Simulation summary

## the reaction cyclo[CH2CH2CH2CH2CH]* → cyclo[CH2CH2CH2CHCH]* + H* on Al-terminated Al3Ti(110)
harmonic transition-state theory on optB88-vdW//rev-vdW-DF2 results
remark: the same calculation in rev-vdW-DF2 missed its lab check on barriers
log10 of the forward rate constant in s⁻¹ (200 °C): 2.6
log10 of the forward rate constant in s⁻¹ (300 °C): 4.4
log10 of the forward rate constant in s⁻¹ (400 °C): 5.7
log10 of the backward rate constant in s⁻¹ (300 °C, per site at unit coverages): 6.0